Simulation summary

Crystal & Symmetry & Theory & Remark & ΔEf [eV atom⁻¹] \\
\hline
trigonal ScGaAlN3 & P-3m1 & MS0 & doubtful: it includes the strain energy of another functional's geometry & -1.09 \\
monoclinic SrNb2O6 & C2/m & LDA & doubtful: it includes the strain energy of another functional's geometry & -3.09 \\
tetragonal Pd2Ni2GeSi & P4mm & optB88-vdW & doubtful: it includes the strain energy of another functional's geometry & -0.50 \\
orthorhombic CsPSO2 & Immm & HSE06 & - & -1.69 \\